Simulation summary

We ran LDA on orthorhombic ordered Sn$_{0.5}$Ge$_{0.5}$S (space group Pmn2$_1$) (remark: doubtful) and found that its electron band mass is 0.24 m_e. When Lu4HfO4Se4 (space group C2/m) is calculated with PBEsol, the electron band mass is 0.30 m_e. When trigonal As1 Bi1 Ca1 Mg2 (space group P3m1) is calculated with LDA, the electron band mass is 0.09 m_e. We ran PBEsol on alpha-AlAsO$_4$ ((0001) biaxial strain, ε = +3%) and found that its electron band mass is 0.51 m_e. When CdZnSSe (space group P3m1) (on the lattice of MgZnSSe) is calculated with rSCAN, the electron band mass is 0.15 m_e. When AlNbO4 (space group P-4m2) (at 8 GPa) is calculated with mBJ (remark: doubtful), the electron band mass is 0.94 m_e. When cubic La2 O7 Si2 (space group Fd-3m) is calculated with PBEsol, the electron band mass is 0.35 m_e. We ran PBE on trigonal GaAl$_2$N$_3$ (gallium aluminum nitride) (space group P3m1) ((10-10) biaxial strain, ε = +1.5%) and found that its electron band mass is 0.23 m_e. We ran PBE+U on monoclinic ScCu$_2$InO$_4$ (scandium copper indium oxide) (space group C2/m) and found that its electron band mass is 0.48 m_e. When rhombohedral In$_2$GaAlO$_6$ (indium gallium aluminum oxide) (space group R3) is calculated with PBE+D3(BJ), the electron band mass is 0.21 m_e. We ran PBEsol on GeSiO4 (space group P21) (-0.75% biaxial strain in the (001) plane) and found that its electron band mass is 0.56 m_e. When SiO2 (amorphous) is measured, the electron mass is 0.5 m_e (film, tunnelling effective mass, thermally grown thin oxide, Fowler-Nordheim tunnelling). We ran PBE+D3(BJ) on SiO2 (space group Pna21) and found that its electron band mass is 0.55 m_e.